At the hybrid DFT (HSE06) level, Fr<sub>3</sub>SbTe<sub>4</sub> in I-43m, No. 217 shows a calculated band gap E<sub>g</sub> of 1.59 eV.

At the r2SCAN+rVV10 level, GeSeS<sub>3</sub> in Pbcm, No. 57 shows a mass per unit volume of 3.12 g cm⁻³, an energy relative to competing phases of 51 meV/atom and an atomization energy per atom of 3.39 eV/atom.

According to DFT (r2SCAN), Y4Co19Ir in Imm2 has a magnetic anisotropy field μ₀H_K calculated self-consistently with r²SCAN of 10.9 T, a dimensionless magnetic hardness calculated self-consistently with r²SCAN of 2.25, an upper bound on the magnetic energy product calculated self-consistently with r²SCAN of 232 kJ/m³ and a r²SCAN-calculated μ_0M_s of 1.08 T.

At the hybrid DFT (HSE06) level, Na<sub>4</sub>CaCd<sub>3</sub>Zr<sub>2</sub>O<sub>10</sub> in P1, No. 1 shows a calculated direct band gap of 3.77 eV, a mass per unit volume of 5.25 g cm⁻³ and an energy relative to competing phases of 25 meV/atom.

According to DFT (r2SCAN), Nb<sub>2</sub>Si<sub>2</sub>SbTe in P4mm, No. 99 has a net magnetization of 0.00 μB per atom.

At the r2SCANh level, ZnZrN<sub>2</sub> in R-3m, No. 166 shows a volume per atom of 11.3 Å^3/atom.

According to DFT (r2SCAN), LaMnSi in P4/nmm, No. 129 has a mass per unit volume of 5.54 g cm⁻³, an energy relative to competing phases of -43 meV/atom and an atomization energy per atom of 4.55 eV/atom.

At the DFT (r2SCAN) level, AgGaSiO<sub>5</sub> in P1, No. 1 shows a heat of formation of -1.77 eV/atom.

At the DFT (r2SCAN) level, Li<sub>6</sub>Ca<sub>14</sub>P<sub>6</sub>SI<sub>14</sub> in P-3, No. 147 shows a shear modulus G of 19 GPa and a Young's modulus of 48 GPa.

According to r2SCAN+rVV10, BiSnF<sub>5</sub> in Pc, No. 7 (spin polarisation off) has a calculated band gap E<sub>g</sub> of 3.93 eV.

At the DFT-PBEsol level, CoPdSe2 in P42/mmc shows a mass per unit volume of 6.72 g cm⁻³, an energy relative to competing phases of 197 meV/atom and a density of states at the Fermi level of 0.64 per eV per atom.

At the DFT (r2SCAN) level, SrGaO in C2/m, No. 12 shows a volume per atom of 18.9 Å^3/atom.